{"formula": "BaI2·2H2O", "sg": "C2/c", "xc": "r²SCAN", "cv at 298 K [J/(g K)]": 0.350}
{"formula": "CaZnSi2O6 clinopyroxene", "xc": "r²SCAN", "cv at 298 K [J/(g K)]": 0.658}
{"formula": "Sr2ZnO3", "sg": "C2/c", "xc": "r²SCAN", "cv at 298 K [J/(g K)]": 0.447}
{"formula": "BiIn2Se4I", "sg": "Pnma", "xc": "r²SCAN+rVV10", "cv at 298 K [J/(g K)]": 0.219}
{"formula": "Ca2Ga2O5", "sg": "Ima2", "xc": "r²SCAN", "cv at 298 K [J/(g K)]": 0.590}
{"formula": "ordered Ga0.75Al0.25P", "sg": "I-42m", "xc": "r²SCAN", "cv at 298 K [J/(g K)]": 0.474}
{"formula": "ZnBeS2", "sg": "R3m", "xc": "r²SCAN", "cv at 298 K [J/(g K)]": 0.596}
{"formula": "ordered Hf0.75Zr0.25O2", "sg": "P1", "xc": "r²SCAN", "cv at 298 K [J/(g K)]": 0.299}
{"formula": "Ba2MgZrSe5", "sg": "Cmc21", "xc": "r²SCAN+rVV10", "cv at 298 K [J/(g K)]": 0.274}
{"formula": "ordered AuSe0.5S0.5", "sg": "Cm", "xc": "r²SCAN+rVV10", "cv at 298 K [J/(g K)]": 0.184}
{"formula": "Sr3SiP4", "sg": "Pnma", "xc": "r²SCAN", "cv at 298 K [J/(g K)]": 0.437}
{"formula": "SrZnF4", "sg": "I41/a", "xc": "r²SCAN", "cv at 298 K [J/(g K)]": 0.576}
{"formula": "SrYAgTe2S", "sg": "Cmcm", "xc": "r²SCAN+rVV10", "cv at 298 K [J/(g K)]": 0.253}
{"formula": "RbNbOBr4", "sg": "C2", "xc": "r²SCAN+rVV10", "cv at 298 K [J/(g K)]": 0.314}
{"formula": "BiSc(BO3)2", "sg": "R-3", "xc": "r²SCAN", "cv at 298 K [J/(g K)]": 0.440}
{"formula": "NaNi(SO4)F·2H2O", "sg": "P21/m", "xc": "r²SCAN+U", "cv at 298 K [J/(g K)]": 0.886}
{"formula": "Cd2Mn3O8", "sg": "C2/m", "xc": "r²SCAN+U", "cv at 298 K [J/(g K)]": 0.460}
{"formula": "KAs4O6(N3)", "sg": "P6/mmm", "xc": "r²SCAN", "cv at 298 K [J/(g K)]": 0.544}
{"formula": "AgCuGaF6", "sg": "C2/c", "xc": "r²SCAN", "cv at 298 K [J/(g K)]": 0.541}
{"formula": "tin selenide", "sg": "P21/m", "xc": "r²SCAN+rVV10", "cv at 298 K [J/(g K)]": 0.246}
{"formula": "Ba2GaSbO", "sg": "P21/m", "xc": "r²SCAN+rVV10", "cv at 298 K [J/(g K)]": 0.244}
{"formula": "LaAg3S3", "sg": "R-3", "xc": "r²SCAN", "cv at 298 K [J/(g K)]": 0.298}
{"formula": "Na2BaSi2O6", "sg": "P21", "xc": "r²SCAN", "cv at 298 K [J/(g K)]": 0.589}
{"formula": "melilite-type Y2Be2GeO7", "xc": "r²SCAN", "cv at 298 K [J/(g K)]": 0.533}
{"formula": "antimony trifluoride", "sg": "Pnma", "xc": "r²SCAN+rVV10", "cv at 298 K [J/(g K)]": 0.484}
{"formula": "C4H4O4", "sg": "Pc", "xc": "r²SCAN+rVV10", "cv at 298 K [J/(g K)]": 1.05}
{"formula": "Ca3SbP", "sg": "Pmmn", "xc": "r²SCAN+rVV10", "cv at 298 K [J/(g K)]": 0.431}
{"formula": "Ag2CdSiTe2Se2", "sg": "C2", "xc": "r²SCAN+rVV10", "cv at 298 K [J/(g K)]": 0.246}
{"formula": "tin diselenide", "sg": "Fd-3m", "xc": "r²SCAN+rVV10", "cv at 298 K [J/(g K)]": 0.259}
{"formula": "potassium nitrate-IV", "xc": "r²SCAN", "cv at 298 K [J/(g K)]": 0.831}
{"formula": "In2Se5", "sg": "Cc", "xc": "r²SCAN+rVV10", "cv at 298 K [J/(g K)]": 0.268}
{"formula": "zinc gallium telluride", "sg": "I-42m", "xc": "r²SCAN+rVV10", "cv at 298 K [J/(g K)]": 0.235}